Computed values

[DFT-r2SCAN] GaY3S6 (#36), (021) slab: specific surface energy = 0.61 J m-2
[r²SCAN+rVV10] RuMo2Se4 (P-1): mass density = 6.81 g cm⁻³, energy relative to the most stable decomposition products = -14 meV per atom, cohesive energy (E_coh) = 4.87 eV atom⁻¹
[DFT-r2SCAN] AuYO2 (#194), (10-10) slab: specific surface energy = 0.81 J m-2
[DFT-HSE06] CrGa7La8O24 (#2): ΔHf = -2.83 eV atom⁻¹
[a search for hops corrected in HSE06 (with a learned potential, which alone relaxed some or all structures)] thortveitite-type calcium pyroarsenate (#12): copper interstitial migration energy along the most favorable pathway (HSE06) = 0.201 eV
[DFT-r2SCAN] h-ZrRuP (P-62m): total magnetic moment per atom = 0.00 μB per atom
[r²SCAN, against HSE06's band edges] wurtzite ZnO (P63mc), N on O's site: donor level below the CBM = 1.71 eV, acceptor level above the VBM = 1.57 eV, depth of the defect's deepest level from the nearer band edge = 0.96 eV, defect-related photoluminescence (PL) peak energy = 1.16 eV, classical energy barrier to non-radiative capture at the defect = 0.82 eV
[r²SCAN+U] V2Ni3Li4Sb3O16 (#8): ΔHf = -1.88 eV atom⁻¹
[DFT-r2SCAN] Cd2TeSe (#122): ΔHf = -0.66 eV atom⁻¹
[DFT-r2SCAN] Cd2Zn2TeSe3 (C2), (30-1) surface: specific surface energy = 0.35 J m-2
[DFT-r2SCAN] In2Ni3O8 (#12): total magnetic moment per atom = 0.00 μB per atom
[DFT-r2SCAN] PtO (P42/mmc), (210) surface: specific surface energy = 1.17 J m-2